First-principles data

1. Mo3Al8 (C2/m, no. 12), defect pair of an Al monovacancy and an O interstitial, vacant Al 4i site, closest neighbor Al (2.68 Å), cell angle β = 101°: RPBE (remark: not checked against measurements) formation energy relative to that of O's most stable site (extreme Al-rich limit, where a native defect costs no energy) 2.88 eV, formation energy relative to that of O's most stable site (extreme Mo-rich limit, where a native defect costs no energy) 0.49 eV, formation energy relative to that of O's most stable site (chemical potentials midway between their two extremes) 1.25 eV